Computed values

At the MACE-MPA-0+D3(BJ) (machine-learned potential) level, Y2TaSbO8 (P2) shows a volume of 12.6 Å³ per atom.